Simulation summary

europium nickel boride (Eu5Ni2B6) (R-3m)
functional: PBE+U
cell parameter a: 5.505 Å
unit-cell edge length c: 25.77 Å

intermetallic Fe3Co2Pt (P4/mmm)
functional: PBEsol
magnetic moment: 1.94 Bohr magnetons per atom

ordered AlSe0.25S0.75 (P3m1)
functional: revPBE+D3(BJ)
mean atomic volume: 21.5 Å³ per atom

indium gallium aluminum oxide (InGaAl2O6) (R3), -2% uniaxial strain along [0001]
functional: PBEsol
mean atomic volume: 9.7 Å³ per atom

Ba2TiVO6 (P4/mmm), +3% uniaxial strain along [001]
functional: r2SCAN
mean atomic volume: 12.7 Å³ per atom

zirconium arsenide (ZrAs2) (Pnma)
functional: vdW-DF2
calculated bandgap energy: 0.00 eV

lead zirconium titanium oxide (Pb2ZrTiO6) (P4/mmm), at 6 GPa
functional: r2SCAN
calculated minimum direct band gap: 2.017 eV

intermetallic RuNiAl2 (P4/mmm), -1.5% uniaxial strain along [100], other dimensions held
functional: PBEsol
remark: without LO-TO splitting
highest optical phonon frequency at Γ: 390 cm-1

TiMoS4 (P-6m2), -1.5% biaxial strain in the (0001) plane
functional: r²SCAN+rVV10
remark: doubtful
density of states within about 0.2 eV of the Fermi energy: 0.129 states/eV per atom

ordered Cd0.5Zn0.5S (P3m1), +3% biaxial strain in the (0001) plane
functional: LDA
hole eff. mass (directional harmonic avg.): 0.329 m_e

Sc5GaN6 (C2/m)
functional: SevenNet-0+D3(BJ) (machine-learned potential)
mean atomic volume: 10.9 Å³ per atom

LuInAl2As4 (P4/mmm)
functional: PET-OMAD-S (machine-learned potential)
min. optical phonon freq. at Γ (imag. as negative): -34.29 cm-1